Task: estimate the r²SCAN+U result for Mg3Fe8CrS8O32F8 (space group P-1).
Answer: formation energy from the elements -1.97 eV atom⁻¹

Q: What does r2SCAN give for Pt3Ru (space group R-3m)?
A: The formation energy from the elements is 0.01 eV atom⁻¹.

Task: estimate the PBEsol result for Ru3Ta2La (space group P4/mmm).
Answer: formation energy from the elements -0.30 eV atom⁻¹

Q: What does r2SCAN give for Sc2Hf5Ti2N10 (space group Cmcm)?
A: The formation energy from the elements is -1.99 eV atom⁻¹.

Q: What does r2SCAN give for Hf7Pt2N6 (space group P-3m1)?
A: The formation energy from the elements is -1.64 eV atom⁻¹.

Q: What does r²SCAN+rVV10 give for La2Sr2SiTe2Se (space group R-3m)?
A: The formation energy from the elements is -1.77 eV atom⁻¹.

Q: What does LDA give for Al6Ru2Ni3 (space group Immm)?
A: The formation energy from the elements is -0.68 eV atom⁻¹.

Q: What does r2SCAN give for Pt5MgSi (space group P4/mmm)?
A: The formation energy from the elements is -0.61 eV atom⁻¹.

Q: What does r2SCAN give for MgAgGe22O46 (space group P-1)?
A: The formation energy from the elements is -1.75 eV atom⁻¹.

Q: What does r2SCAN give for Zr2Y17N21 (space group I4/mmm)?
A: The formation energy from the elements is -1.73 eV atom⁻¹.

Q: What does r2SCAN give for MnNiAl2 (space group P4/mmm)?
A: The formation energy from the elements is -0.49 eV atom⁻¹.

Q: What does r2SCAN give for Hg2Mg10B18O39 (space group Cm)?
A: The formation energy from the elements is -2.61 eV atom⁻¹.

Task: estimate the r²SCAN+rVV10 result for W7Mo4Tc2Pb (space group Cmcm).
Answer: formation energy from the elements 0.04 eV atom⁻¹

Task: estimate the r²SCANh result for SnBa23N8F24 (space group Cm).
Answer: formation energy from the elements -2.87 eV atom⁻¹

Task: estimate the r2SCAN result for Al3Ni4Si2 (space group R-3m).
Answer: formation energy from the elements -0.56 eV atom⁻¹

Task: estimate the r2SCAN result for Ga4Zr14Sc2CsSi10Sb2 (space group Cmmm).
Answer: formation energy from the elements -0.90 eV atom⁻¹

Task: estimate the r²SCAN+rVV10 result for ThNi2La4Te8 (space group I-4).
Answer: formation energy from the elements -1.47 eV atom⁻¹

Q: What does r2SCAN give for Cu2Pb5Sr2S8 (space group Cccm)?
A: The formation energy from the elements is -0.97 eV atom⁻¹.

Q: What does r2SCAN give for ZrCu2As2 (space group P-3m1)?
A: The formation energy from the elements is -0.59 eV atom⁻¹.

Task: estimate the r2SCAN result for W9Si (space group P4/nmm) (without spin polarization).
Answer: formation energy from the elements -0.05 eV atom⁻¹

Task: estimate the r2SCAN result for ZrSe (space group I41md).
Answer: formation energy from the elements -1.54 eV atom⁻¹

Task: estimate the r2SCAN result for Nb2NiMg3O9 (space group P321).
Answer: formation energy from the elements -2.74 eV atom⁻¹

Q: What does r2SCAN give for Mo6V2MgS16 (space group Pnnm)?
A: The formation energy from the elements is -1.05 eV atom⁻¹.

Q: What does r2SCAN give for NbCuK2O3Te (space group P4/nmm)?
A: The formation energy from the elements is -1.90 eV atom⁻¹.

Task: estimate the r2SCAN result for MgCa2Se2F2 (space group R-3m).
Answer: formation energy from the elements -2.86 eV atom⁻¹

Q: What does r2SCAN give for GaPbLiF6 (space group P-31c)?
A: The formation energy from the elements is -2.88 eV atom⁻¹.

Q: What does r2SCAN give for Ir4Sr7O15 (space group R32)?
A: The formation energy from the elements is -2.07 eV atom⁻¹.

Q: What does PBEsol give for Mg5Pt6Tl (space group P4/mmm)?
A: The formation energy from the elements is -0.66 eV atom⁻¹.

Task: estimate the r2SCAN result for Pb2Cu5Hf8 (space group Cmmm).
Answer: formation energy from the elements -0.12 eV atom⁻¹

Task: estimate the r2SCAN result for spinel Mn3NiLi2O8.
Answer: formation energy from the elements -2.05 eV atom⁻¹

Q: What does r2SCAN give for Ge5Si3 (space group P-43m)?
A: The formation energy from the elements is 0.01 eV atom⁻¹.

Task: estimate the PBEsol result for Tc3C (space group P-6m2).
Answer: formation energy from the elements -0.06 eV atom⁻¹